DFT results

A surface O atom (bonded to H and Si, and to B of the adsorbate; donating an H bond to O; level with the adsorbate-free surface's top heavy atom) beside intact adsorbed BCl3 on α-quartz SiO2(0001) with 9.7 geminal silanols per nm² (coverage 0.70 per nm²) was studied in r2SCAN+rVV10, where its oxygen–hydrogen bond length equals 1.01 angstrom, its oxygen–silicon bond length equals 1.70 angstrom, its interatomic distance of the O-B bond (substrate to adsorbate) equals 1.55 angstrom and its length of the hydrogen bond donated to oxygen, measured between H and the acceptor equals 1.67 angstrom.